Computed values

Au1 Ca1 Si3 Sr1 in No. 69 / DFT-HSE06 / density of states within about 0.4 eV of the Fermi energy: 0.143 states/eV per atom
Ca1 Cu2 Zn2 in No. 139, neutral Va_{Cu} (6-fold site), 30-atom simulation cell / DFT-r2SCAN / density of states within about 0.4 eV of the Fermi energy: 0.435 states/eV per atom
Cu1 In4 Ir1 in No. 69, neutral Va_{Ir}, 24-atom simulation cell / r2SCAN+SOC / density of states within about 0.4 eV of the Fermi energy: 0.458 states/eV per atom
C3 Ga2 Ge3 In1 V3, atomically thin sheet / DFT-r2SCAN / density of states within about 0.4 eV of the Fermi energy: 0.502 states/eV per atom
Al2 Ge1 Ni9 in No. 123, neutral Va_{Ge}, 48-atom simulation cell / DFT-r2SCAN / density of states within about 0.4 eV of the Fermi energy: 0.649 states/eV per atom / spin polarization ratio near the Fermi energy: -48.62 % / total magnetic moment per cell: 11.29 μ_B / highest spin moment of any atom: 0.432 μ_B
Ag1 In1 Ni4 in No. 216, Au_{Ni}, site fraction 1/16 / DFT-r2SCAN (remark: not the ground state; doubtful) / density of states within about 0.4 eV of the Fermi energy: 0.977 states/eV per atom
Hf2 In3 Mg1 in No. 65, Li_{Mg}, site fraction 1/6 / HISS / density of states within about 0.4 eV of the Fermi energy: 0.276 states/eV per atom
Au2 Cu3 Zn3 in No. 47, Ni_{Cu} (next to 4 Au, 4 Cu and 4 Zn), site fraction 1/12 / BEEF-vdW / density of states within about 0.4 eV of the Fermi energy: 0.299 states/eV per atom
Ir2 Lu5 in No. 15 / DFT-PBEsol / density of states within about 0.4 eV of the Fermi energy: 0.849 states/eV per atom
HfMoGa6 in P4/mmm, neutral Ga-on-Mo antisite, 32-atom cell / v2-sregTM / density of states within about 0.4 eV of the Fermi energy: 0.343 states/eV per atom
S1 Sc2 in No. 129 / DFT (LDA) / density of states within about 0.4 eV of the Fermi energy: 0.847 states/eV per atom
Mn2 Si1 Y1 in No. 160, neutral Va_{Mn} (site 1 of 2), 32-atom simulation cell / DFT-r2SCAN / density of states within about 0.4 eV of the Fermi energy: 0.691 states/eV per atom
Al5 Co1 in No. 164, Ge_{Al} (site 2 of 3), site fraction 1/20 / DFT-PBEsol / density of states within about 0.4 eV of the Fermi energy: 0.524 states/eV per atom / spin polarization ratio near the Fermi energy: -11.93 % / total magnetic moment per cell: 1.645 μ_B / highest spin moment of any atom: 0.468 μ_B
Sc4 Zr1 in No. 12 / HSE12s / density of states within about 0.4 eV of the Fermi energy: 1.232 states/eV per atom
Mo2 Se8 Ti1 W1 in No. 8, S_{Se} (site 4 of 8), site fraction 1/16 / r2SCAN+D3(BJ) / density of states within about 0.4 eV of the Fermi energy: 0.325 states/eV per atom
Au1 Ba2 Pd4 Sb3 in No. 115, neutral Va_{Pd} (site 1 of 3), 30-atom simulation cell / DFT-HSE06 / density of states within about 0.4 eV of the Fermi energy: 0.405 states/eV per atom
V7Ir in I4/mmm, Mo substituting for V (site 2 of 3), 1 in 28 / DFT-HSE06 / density of states within about 0.4 eV of the Fermi energy: 0.697 states/eV per atom
CaZnSi in P63/mmc / DFT-PBEsol / density of states within about 0.4 eV of the Fermi energy: 0.277 states/eV per atom
C3 N5 Nb5 V3 in No. 156, Hf_{Nb} (site 1 of 5), x_Hf = 20% / DFT-r2SCAN / density of states within about 0.4 eV of the Fermi energy: 0.547 states/eV per atom
Al8 Rh2 Ti1 in No. 71 / DFT-PBEsol / density of states within about 0.4 eV of the Fermi energy: 0.362 states/eV per atom
ordered Zr0.5Ti0.5Te2 in No. 10, In_{Zr}, site fraction 1/4 / optB86b-vdW / density of states within about 0.4 eV of the Fermi energy: 0.476 states/eV per atom
Al2 Ti1 in No. 141, W_{Ti}, site fraction 1/8 / SCAN / density of states within about 0.4 eV of the Fermi energy: 0.467 states/eV per atom
Al1 O1 Sr3 in No. 221, neutral Va_{Al}, 40-atom simulation cell / DFT-PBEsol / density of states within about 0.4 eV of the Fermi energy: 0.588 states/eV per atom
Au6 In1 in No. 123 / DFT (LDA) (remark: doubtful: the k-mesh, or the interpolation on it, may be too coarse) / density of states within about 0.4 eV of the Fermi energy: 0.321 states/eV per atom